Computed values

Compound; Case; Method; Remark; Mean effective coordination number of Si; Mean bond length of Si [Å]; Mean Bader charge of Si [e]; Mean change in the bond vectors far from the dopants [Å]
a free-standing (110) film of 6 cation layers cut from rutile (P42/mnm) GeO2; 2×1 cell, bare, doped with 1 Si for Ge per 36 Å² cell, dopants in the second cation layer; r2SCAN+rVV10; not checked against measurements; 5.9; 1.806; 3.26; 0.00